r2SCAN meta-GGA gives the (110) surface of InZn14CuS16 (I-42m) a surface energy σ of 0.54 J/m2. r2SCAN meta-GGA gives the (211) surface of Al2BeLa2O7 (P-421m) a surface energy σ of 1.32 J/m2. r2SCAN meta-GGA predicts that the (0001) surface of Al5Ni8Mn7 (R3m) has a surface energy σ of 2.18 J/m2. r²SCAN+rVV10 gives the (001) surface of yttrium metaborate (P21/c) a surface energy σ of 0.70 J/m2. r2SCAN meta-GGA gives the (001) surface of Nb4Sc4F27 (I4/mmm) a surface energy σ of 0.11 J/m2. r²SCAN+rVV10 gives the (20-25) surface of CdNaAs7O18 (R3m) a surface energy σ of 0.93 J/m2. r2SCAN meta-GGA predicts that the (01-11) surface of BaLa2GeS2 (P-3m1) has a surface energy σ of 0.73 J/m2. r²SCAN+rVV10 predicts that the (110) surface of CsZn4Ga3Al2Te3Se9 (P1) (remark: may be polar) has a surface energy σ of 0.57 J/m2.